Within PBE0-D3(BJ)//ωB97X-D3(BJ), the gas-phase ion-pair formation e⁻ + ReO2H → ReO2⁺ + H⁻ + e⁻ (remark: not checked against measurements; a ground state's spin is unsure) is found to have a thermochemical onset at 0 K of 11.92 eV.

Within r2SCAN+rVV10, the band of the Si-H stretch of SiH bonded to three Si (one mode per cell) at the reacting site before the step Si-H* + Si(nPr)(OMe)3 → Si-Si(nPr)(OMe)2* + MeOH on dimerized Si(100) slab (2×1 reconstruction, one terminal H per dimer atom) (simulation cell of 1.2 nm²) is found to have a mean bond length ⟨r⟩ of the stretching bonds of 1.493 Å and a Cartesian interatomic force constant along the bond of 16.1 eV/Å².

N diffusion from a deeper to a shallower site at Al/Ir-terminated IrAl(110) (2.0 N/nm², subsurface (≤ 2.15 Å deep) → surface, most stable site of each) was studied in r2SCAN+rVV10 + harmonic transition-state theory on rescaled rev-vdW-DF2 geometries and vibrations (remark: not checked against measurements), where its log10 of the rate coefficient in 1/s at 200 °C equals 11.0, its log10 of the rate coefficient in 1/s at 300 °C equals 11.4 and its log10 of the rate coefficient in 1/s at 400 °C equals 11.6.

an isolated neutral Be–Y atom pair (lowest-energy spin-unrestricted solution found) was studied in scalar-relativistic r2SCAN, where its ⟨S^2⟩ at 0.35 Å separation equals 0.76, its ⟨S^2⟩ at 0.4 Å separation equals 0.76, its ⟨S^2⟩ at 0.45 Å separation equals 0.76, its ⟨S^2⟩ at 0.5 Å separation equals 0.76, its ⟨S^2⟩ at 0.6 Å separation equals 0.76 and its ⟨S^2⟩ at 0.7 Å separation equals 0.77.

the aqueous reaction H2O + [GeF6]²⁻ → HF + [GeF5(OH)]²⁻ (1 mol dm⁻³ in pure water, undissociated forms, no explicit solvent) was studied in ωB97M-V/C-PCM//B3LYP-D4 (remark: checked against only a few measurements; continuum solvation is poor at so high a charge), where its change in Gibbs energy on reaction at 25 °C equals 57.8 kJ mol⁻¹.

An In atom (bonded to 5 O; 3.87 Å from the defect) at interstitial H (charge -1; as a hydroxyl; nearest metals In at 2.7 Å, In at 2.7 Å, In at 2.7 Å, In at 2.8 Å and In at 2.9 Å) in amorphous InGaO_x (In/Ga = 3/1) was studied in r²SCAN (remark: such values missed their lab check, which had only other elements; a learned potential made the glass; it may ionize in a larger cell; metals trap two of the electrons, and in HSE06 such forms are almost never as stable as charge +1), where its nuclear quadrupole interaction constant C_Q(¹¹⁵In) equals -141 MHz and its EFG tensor asymmetry equals 0.55.

Within r2SCAN ΔSCF on r2SCAN+rVV10 geometries, a Ti atom (in Cl3Ti; bonded to 3 Cl, and to 2 O of the surface) of the adsorbed product of the step O-H* + TiCl4 → O-TiCl3* + HCl on hydroxylated m-HfO2(-111) with terminal and bridging OH coverages of 2.3 and 2.3 nm⁻² (coverage 0.76 × 10¹⁴ cm⁻²) (remark: not checked against measurements; the product may have lower forms; less sure, as electrons probably drifted into a level that the hole pulls down; less sure for a transition metal in a compound) is found to have a ΔEB(Ti 2p3/2) relative to Ti bound to 4 Cl in TiCl4(g) of -2.30 eV and a final-state effect on the Ti 2p3/2 core-electron binding energy shift from Ti bonded to 4 Cl in gaseous TiCl4 of -1.19 eV.

Within G₀W₀@r2SCAN + r2SCAN relaxation energies, a Re-on-Ti substitution (Re_{Ti}) in anatase TiO2 (No. 141) (remark: spin-orbit coupling matters here, and is left out; less sure for a partly filled d or f shell; the host's gap is unsure; not converged with the cell's size; not checked against measurements) is found to have a (2+/3+) charge transition level above the VBM of 2.12 eV.

Within r²SCAN, an As-on-P substitution (As_{P}) in c-BP (charge state q = 0) is found to have a diagonal element of the isotropic on-site force-constant matrix of As of 22.6 eV/Å².

Ge (No. 227) (under [111] uniaxial compressive stress) was studied in RPBE (remark: not checked against measurements), where its ideal compressive strength (first maximum of the true stress) equals 16.8 GPa and its compressive strain (L0 − L)/L0 at the stress peak equals 16 %.

AlMe3 adsorbed on amorphous Ta2O5 with 4.7 OH per nm² (associative (non-dissociative) adsorption at 0.79 nm⁻²) was studied in rev-vdW-DF2//r2SCAN+rVV10 (remark: not checked against measurements; one small patch, and a learned potential made the glass; the surface is metastable, as it has a lower form), where its adsorption energy with respect to half a free trimethylaluminium dimer equals -1.12 eV.

Within RPBE, Sn cluster with 4 atoms on Co(0001) (lowest-energy flat-lying configuration) is found to have a minimum Sn-Sn interatomic distance in the cluster of 3.12 Å, a minimum distance to surface Co atoms of 2.58 Å, a Q_Bader of the cluster of 0.80 e, a net spin magnetization of the cluster by Hirshfeld partitioning of 0.8 μ_B and a cluster/support interaction energy with the isolated cluster kept at its adsorbed geometry (positive for attraction) of 7.69 eV.

Within PW6B95-D3(BJ)//ωB97X-D3(BJ), the gas-phase ligand-exchange reaction MoOCl4 + SiH(CH3)3 → MoH(O)Cl3 + SiCl(CH3)3 (remark: not checked against measurements) is found to have an activation enthalpy at 298 K relative to the separated reactants on the singlet surface of 39.7 kJ mol⁻¹.

the gas-phase reaction Cu(nacnac) → Cu + nacnac (nacnac: N,N'-dimethyl-2,4-pentanediiminato) was studied in a collision-limit estimate on r2SCAN-D4//PBE0-D3(BJ) (remark: not checked against measurements), where its upper-bound log10 k(p→∞) at 200 °C, with k in s⁻¹ equals -21.9, its upper-bound log10 k(p→∞) at 300 °C, with k in s⁻¹ equals -15.0 and its upper-bound log10 k(p→∞) at 400 °C, with k in s⁻¹ equals -10.1.

a polycrystalline fcc Rh interconnect line with no liner (aspect ratio 2, 295 K, diffuse walls, grain length = line width) was studied in r2SCAN + a Boltzmann-Landauer line model (remark: not checked against measurements; some of the line model's inputs missed their lab checks; the functionals differ widely on the bulk resistivity), where its size-dependent resistivity at a trench width of 8 nm equals 12.6 μΩ cm, its size-dependent resistivity at a trench width of 10 nm equals 11.0 μΩ cm, its size-dependent resistivity at a trench width of 15 nm equals 8.76 μΩ cm, its size-dependent resistivity at a trench width of 20 nm equals 7.67 μΩ cm and its size-dependent resistivity at a trench width of 50 nm equals 5.74 μΩ cm.

gaseous TeOF⁺ (cation of: fluorooxotellurium) was studied in ωB97M-V//ωB97X-D3(BJ), where its 2S+1 (ground state) equals 1.